Within r²SCAN, Ti₃MoC₃N (R3m) is found to have a theoretical bandgap of 0.00 eV.

Within HSE, CdAl₂SnO₆ (P-3m1) ((0001) in-plane biaxial strain of -2%) is found to have a theoretical bandgap of 0.68 eV.

As measured, Pt0.5Ni0.5 (alloy, disordered fcc, Fm-3m) has a band gap of 0 eV (a metal, no gap). Within r²SCAN, PtNi (R-3m) is found to have a theoretical bandgap of 0.00 eV.

Within HSE, BaMnSb2 (P4/nmm) is found to have a theoretical bandgap of 0.00 eV.

Within HSE, CsGdS₂ (P6₃/mmc) is found to have a theoretical bandgap of 2.85 eV.

Within LDA, Pt5S8Se2 (P-3m1) (+3% uniaxial strain along [1-100], other dimensions held) is found to have a theoretical bandgap of 0.39 eV.

Within HSE, Pt3Cu2 (R-3m) (at 5 GPa) is found to have a theoretical bandgap of 0.00 eV.

Mg₂SiGeO₆ (P1) (uniaxial strain ∥ [001]: +1.5%, transverse dimensions constant) was studied in GGA-PBEsol (remark: doubtful: it relaxed to a cell whose proportions differ from the given one's by over 8%), where its theoretical bandgap equals 0.64 eV.

Within HSE, Sc₆AlSn (P4/mmm) ([001], [100] shear strain component = +3%) is found to have a theoretical bandgap of 0.00 eV.

Within B3PW91, HfTi₃Si₂C₆ (P3m1) (uniaxial strain ∥ [11-20]: +2.4%, transverse dimensions constant) is found to have a theoretical bandgap of 1.88 eV.

Within HSE, Sn₂SSeTe₂ (C2) (C2-ordered, unlike-pair fraction 50%) is found to have a theoretical bandgap of 1.11 eV.

LaGaWO₆ (P312) was studied in r²SCAN, where its theoretical bandgap equals 3.15 eV.

C₂₀H₈N₂S₄ (P2₁) (P = 4.5 GPa) was studied in optPBE-vdW, where its theoretical bandgap equals 1.51 eV.

Within mBJ, KO (Cmce) is found to have a theoretical bandgap of 5.77 eV.

CuMn₂InS₄ (I-42m) was studied in r2SCANh, where its theoretical bandgap equals 2.24 eV.

Within LAK, Sr4TiGeO8 (Cmmm) (on the lattice of Sr4SiGeO8) is found to have a theoretical bandgap of 3.80 eV.